r2SCAN+rVV10 predicts that the band of the rock of CH3 bonded to Si (the 2nd highest in wavenumber of 3 such; one mode per cell) at the reacting site after the step O-H* + SiMe3(OEt) → O-SiMe2(OEt)* + CH4 on alpha-cristobalite SiO2 (101) surface carrying 4.9 × 10¹⁴ single silanols/cm² (1.6 nm² cell) (remark: not checked against measurements; the product may have lower forms) has an out-of-plane IR intensity per cell of 0.2 km/mol.
rev-vdW-DF2 predicts that the band of the C-H stretch of CH3 bonded to C (the higher in wavenumber of 2 such; one mode per cell) at the reacting site after the step ZnEt2 → ZnEt* + Et* on Ru(0001) with 0.25 ML of O in hcp hollows, (2×2) (1.0 nm² cell) (remark: not checked against measurements; the product may have lower forms) has an out-of-plane IR intensity per cell of 2.5 km/mol.
GGA-PBEsol predicts that the band of the symmetric N-C stretch of CH3 bonded to N (one mode per cell) at the reacting site after the step SiMe3(NMe2) → SiMe3* + NMe2* on Mo(110), with half a layer of O in threefold hollows (2×1) (1.1 nm² cell) (remark: not checked against measurements; the product may have lower forms) has an out-of-plane IR intensity per cell of 8.6 km/mol.
r2SCAN+rVV10 gives the band of the scissor of CH2 bonded to C and N (mixed with the antisymmetric deformation of CH3 bonded to C; 2 modes per cell) at the reacting site after the step N-H* + Hf(NEtMe)4 → N-Hf(NEtMe)3* + HNEtMe on dimerized Si(100)-(2×1) slab with one Si–NH2 and one Si–H bond per dimer (all Si–NH2 on the same side of the row) (1.2 nm² cell) (remark: not checked against measurements; the product may have lower forms) an out-of-plane IR intensity per cell of 4.3 km/mol.
rev-vdW-DF2 gives the band of the symmetric C-H stretch of CH3 bonded to N (2 modes per cell) at the reacting site after the step SiMe3(NMe2) → SiMe3* + NMe2* on bare GaAs(110) surface with no adsorbates (1.4 nm² cell) (remark: not checked against measurements; the product may have lower forms) an out-of-plane IR intensity per cell of 21 km/mol.
r2SCAN+rVV10 gives the band of the symmetric N-H stretch of NH2 bonded to Hf (the lower in wavenumber of 2 such; one mode per cell) at the reacting site after the step N-H* + N-Hf(NH2)3* → (N)2Hf(NH2)2* + NH3 (earlier: HfCl4 binds at N-H and loses Cl as HCl, then NH3 replaces the grafted group's Cl with NH2, releasing HCl (three times)) on β-Si3N4(0001) with surface densities of 6.0 nm⁻² for NH2 and 6.0 nm⁻² for NH (1.5 nm² cell) (remark: not checked against measurements; the product may have lower forms) an out-of-plane IR intensity per cell of 0.5 km/mol.
GGA-PBEsol predicts that the band of the antisymmetric La-O stretch of O bonded to Hf and three La (mixed with the Hf-O stretch of OH bonded to Hf and two La; skeletal bend at La bonded to eight O; one mode per cell) at the reacting site after the step O-H* + HfCl4 → O-HfCl3* + HCl on hydroxylated hexagonal La2O3(0001) surface with 10.0 OH/nm² (1.2 nm² cell) (remark: not checked against measurements; one of several forms of this termination; the product may have lower forms) has an out-of-plane IR intensity per cell of 0.6 km/mol.
GGA-PBEsol predicts that the band of the symmetric N-H stretch of NH2 bonded to two Hf (2 modes per cell) at the reacting site before the step N-H* + MoO2Cl2 → N-MoO2Cl* + HCl on aminated monoclinic HfO2(001), with 3.8 bridging NH2 and 3.8 bridging OH per nm² (1.1 nm² cell) (remark: not checked against measurements) has an out-of-plane IR intensity per cell of 3.4 km/mol.